DFT results

1. Be₈Sn₇SiAs₁₆ (space group I4̄): fully quasi-harmonic phonons in HSE06 (with r2SCAN's k-mesh correction) average linear thermal expansion coefficient at 300 K (HSE06, full QHA) 5.9 ppm/°C
2. CuNbO₃ (space group R3c): fully quasi-harmonic phonons in HSE06 (with r2SCAN's k-mesh correction) average linear thermal expansion coefficient at 300 K (HSE06, full QHA) 2.6 ppm/°C
3. YRhO₃ (space group Pnma): fully quasi-harmonic phonons in HSE06 (with r2SCAN's k-mesh correction) average linear thermal expansion coefficient at 300 K (HSE06, full QHA) 7.2 ppm/°C